Formula	Space group	Case	Theory	Remark	Result
rutile TiO2	P42/mnm	Mg on Ti's site, net spin 0 μB at charge 0 and 1 μB at charge -1, in a metastable form at charge -1	HSE	the same atoms are lower as another defect; one charge is never the lowest (negative U); depends on the cell's size	offset ΔQ of the potential energy curve minima for charge states 0 and -1 1.68 amu^½ Å; largest shift in atomic position between the relaxed 0 and -1 charge states 0.12 angstrom
GaN	-	defect pair of lithium at the gallium position and zinc at the gallium position (Li_Ga–Zn_Ga), lowest-energy configuration for each charge state	HSE	the pair may not be bound; not checked against measurements	ΔE_form at ε_vol = -1.5% (hydrostatic), q = -3, EF at VBM 89 meV; ΔE_form at ε_vol = +1.5% (hydrostatic), q = -3, EF at VBM -100 meV; change in defect formation energy at -2% biaxial strain in the (001) plane for charge state -3, with the Fermi level at the VBM -20 meV; change in defect formation energy at +2% biaxial strain in the (001) plane for charge state -3, with the Fermi level at the VBM -522 meV; ΔE_form (-1% strain, uniaxial stress ∥ [100], q = -3, EF at VBM, most stable orientation) -111 meV; ΔE_form (+1% strain, uniaxial stress ∥ [100], q = -3, EF at VBM, most stable orientation) -124 meV
BaF2(111)	-	ligand transfer F* + AlCl(CH3)2 → CH3* + AlFCl(CH3), which hands CH3 to a top Ba atom (originally bonded to 7 F), 1.48 nm² cell	RPBE//r2SCAN+rVV10	not checked against measurements	initial-state adsorption energy E_ads (negative values indicate binding) -1.04 eV; energy of reaction between the separated reactants and the separated products 1.31 eV; reaction energy before product desorption, relative to the separated reactants -0.02 eV; E_des(product) 1.33 eV
β-Si3N4(10-10) with surface group densities of 4.5 nm⁻² for NH2 and 4.5 nm⁻² for NH	-	etch step (*N)3Si(NH2) + HF(g) → (*N)2SiF(NH2) + *NH (HF breaking the Si-N back bond), simulation box with 1.32 nm² in-plane area	transition-state theory on r2SCAN+rVV10	this method missed its lab check on barriers; a higher saddle may lie on the way	base-10 logarithm of the reaction rate in s⁻¹ per unoccupied site, starting from the gaseous reactant at 1 Torr and 250 °C -5.8; base-10 logarithm of the reaction rate in s⁻¹ per unoccupied site, starting from the gaseous reactant at 1 Torr and 600 °C -2.4; base-10 logarithm of the first-order rate constant in s⁻¹ for reaction of the adsorbed reactant at 25 °C -16.3; base-10 logarithm of the first-order rate constant in s⁻¹ for reaction of the adsorbed reactant at 250 °C -3.8; base-10 logarithm of the first-order rate constant in s⁻¹ for reaction of the adsorbed reactant at 600 °C 2.8
Mo2C	Pbcn	S_i migration, kick-out configuration with S in place of C at the energy minimum, taken at the highest saddle for 3D migration, with 6 Mo and 1 C around S and host C away from the lattice positions	r²SCAN	-	partial charge on sulfur from Bader analysis -1.10 e; V_Bader(S) 13.6 Å³
pristine Cu(110)	-	O atom (in OH; bonded to H, and to 2 Cu of the surface) of the adsorbed product of the step H2O → OH* + H* (H2O dissociates at a bond to H), surface concentration Γ = 0.93 nm⁻²	r2SCAN ΔSCF on r2SCAN+rVV10 geometries	the product may have lower forms	O 1s binding energy (referenced to the Fermi level, calibrated to one measured line) 530.45 eV
decomposition of Ni(CH2CHCH2)2* to Ni(CH2CHCH2)* + CH2CHCH2* on CH3CH(CH2)CH3-covered Al/Ni-terminated NiAl(110) at 2.1 CH3CH(CH2)CH3/nm²	-	slab area 0.94 × 10⁻¹⁴ cm² per cell	r2SCAN+rVV10//rev-vdW-DF2	the same calculation in rev-vdW-DF2 missed its lab check on clean surfaces' barriers	Ea from the adsorbed reactant 0.55 eV; transition-state energy referenced to the vapor-phase reactant -0.76 eV; coverage-induced shift of the transition-state energy from its clean-surface value, both relative to the gas phase 0.12 eV
gaseous LaCp2H	-	name: bis(cyclopentadienyl)hydridolanthanum	binary-encounter-Bethe (BEB) theory on Hartree-Fock orbitals with an ωB97M-V threshold	not checked against measurements	σ_max (total electron-impact ionization) 27.7 Å²; electron energy at the peak of the ionisation cross section 70 eV